Computed values

- 4H-SiC [P6_3mc], antisite carbon on the silicon sublattice complexed with the silicon vacancy, hexagonal and quasi-cubic Si sites, net spin 0 μB at charge 0 and 1 μB at charge -1, metastable configuration at charge -1: HISS (remark: the spin is unsure; may be a broken-symmetry spin state; other motions may carry the capture; such barriers missed their lab check, and real ones can be far lower) Marcus barrier for electron capture in charge state 0 0.91 eV
- amorphous HfO2 with 6.7 OH per nm², then modified (OH replaced by Cl: 6.7 per nm²), recoil ejection of HfCl from the surface, kick along the outward normal to the group HfCl as a whole with ligands that it shared with its neighbours, which has 3 Hf-O, 3 Hf-Cl and 1 Cl-Hf bonds to the surface and whose Hf lies 3.66 Å below the highest atom, 1.19 nm² cell at 0 K, one trajectory after a recoil of 15.38 eV, the departing fragment being the kicked atoms with any ligands that hung on them, less any that have broken away: r2SCAN molecular dynamics (remark: may be off, as the trajectory didn't conserve energy well; a learned potential made the glass) peak binding force on the escaping fragment 7.57 eV/Å, upward displacement of the departing fragment at the peak retarding force 0.81 angstrom
- *H2O2 → *OOH + *H on Mo(110) predosed with oxygen to 10.7 atoms nm⁻², slab cell with a surface area of 1.12 nm²: harmonic transition-state theory on r2SCAN+rVV10//rev-vdW-DF2 (remark: the same calculation in rev-vdW-DF2 missed its lab check on clean surfaces' barriers; the layer rearranges into a lower form than its reference; a bond is so stretched that an adsorbate may be little more than its pieces; a pose with a barely broken bond is lower; includes a transfer of charge that depends on the cell, and is probably overstated; an adsorbed state may be short-lived; the layer has a lower arrangement that the search missed; only an estimate, as no saddle converged) log10 of the backward rate constant in site⁻¹ s⁻¹ at 300 °C and unit coverages -5.8
- Ru(0001), with a quarter layer of O in hcp hollows (2×2), recoil ejection of Ru from the surface, 0 K, 1.01 nm² cell, one trajectory: Ru kicked outward along the normal with 9.66 eV, 10 Ru-Ru and 1 Ru-O bonds to the surface, 1.14 Å below the topmost atom: r2SCAN molecular dynamics elevation of Ru relative to its starting height at an elapsed time of 13.82 fs 0.57 angstrom, elevation of Ru relative to its starting height at an elapsed time of 25.67 fs 1.02 angstrom, elevation of Ru relative to its starting height at an elapsed time of 41.13 fs 1.55 angstrom, elevation of Ru relative to its starting height at an elapsed time of 58.47 fs 2.08 angstrom, elevation of Ru relative to its starting height at an elapsed time of 76.47 fs 2.54 angstrom, elevation of Ru relative to its starting height at an elapsed time of 97.47 fs 3.00 angstrom
- H-saturated Si(100)-2×1 (two H per dimer, one on each Si), band of the bend of SiH bonded to three Si (10 modes per cell) at the reacting site before the step Si-H* + MoOCl4 → Si-MoOCl3* + HCl, 1.2 nm² per periodic cell: r2SCAN+rVV10 (remark: not checked against measurements) surface-normal component of the infrared intensity per cell 1.1 km/mol
- amorphous gallium-zinc oxide (1:2 Ga:Zn), O atom (bonded to 1 Ga and 2 Zn; 3.36 Å from the defect) at interstitial H (charge -1; as a hydroxyl; nearest metals Zn at 2.4 Å, Zn at 2.4 Å, Zn at 2.4 Å, Zn at 2.7 Å and Ga at 2.9 Å): LAK on r2SCAN geometries (remark: such values missed their lab check; a learned potential made the glass; it may ionize in a larger cell; metals trap two of the electrons, and in HSE06 such forms are almost never as stable as charge +1; includes a lasting rearrangement of the glass) C_Q(¹⁷O) 4.61 MHz
- clean copper (110) surface, ordered monolayer of the amine C18H39N (R-NH2 → RNH2*, R = octadecyl), 2-molecule cell, 4.46 molecules/nm²: rev-vdW-DF2 (remark: not checked against measurements) work function of the bare surface 4.72 eV
- a bilayer of GaSe-type Ga2SSe (S-Ga-Ga-Se from the bottom) on GaS midway between AbbA BaaB and AbbA CbbC stacking, sites lettered from the bottom, anions in capitals, strained to a common lattice: rev-vdW-DF2 (remark: not checked against measurements) electrostatic potential of the top vacuum region relative to the bottom one 249.5 mV
- amorphous Ga-Zn oxide (Ga:Zn = 1:5), Zn atom (bonded to 4 O; 3.30 Å from the defect) at interstitial H (charge +1; as a hydroxyl; nearest metals Ga at 2.5 Å, Zn at 2.6 Å, Zn at 2.9 Å, Zn at 2.9 Å and Zn at 3.0 Å): LAK on r2SCAN geometries (remark: such values missed their lab check; a learned potential made the glass) zinc-67 quadrupolar coupling C_Q -19.2 MHz
- beta-Ga2O3, substitutional iron impurity at the gallium site complexed with a substitutional germanium impurity at the gallium site, charge 0, spin 2, on the Ga site with 4 O at a mean 1.84 Å and the Ga site with 6 O at a mean 2.00 Å, about C1 symmetry, nucleus: O with 3 Ga at 1.85 to 2.06 Å and 1 Fe at 2.09 Å, 2.09 Å from the atom with the most spin, mean of 2 alike: PBEsol on HSE06 geometries isotropic hyperfine parameter a for ¹⁷O -9.27 MHz, ¹⁷O dipolar hyperfine coupling T (A∥ = a_iso + 2T) -2.25 MHz, N↑ − N↓ in the atom's Voronoi cell 0.060 electrons
- aqueous oxidation of the Si-P bond of Si(OH)3-PH2 (a cluster model of phosphorus-doped silicon) by HO2⁻, explicit solvation by 3 extra H2O, etchant conc. 1 M, nonconcerted oxidation, alternate mechanism to the lowest found: ωB97M-V/C-PCM//B3LYP-D4 (remark: this method missed its lab check) Gibbs free energy barrier at 25 °C (largest rise from the reactants or any preceding minimum) 55.6 kJ mol⁻¹
- aqueous cleavage of the Si-Sb bond of SiH2(OH)-SbH2 (a cluster model of antimony-doped silicon) by F⁻ with NH4⁺, associative route in 1 M pre-associated etchant with 3 extra explicit solvent waters: ωB97M-V/C-PCM//B3LYP-D4 (remark: this method missed its lab check; the vibrations don't confirm a saddle) activation free energy from the separated reactants to the first transition state (Si–F bond formation) at 25 °C 38.3 kJ mol⁻¹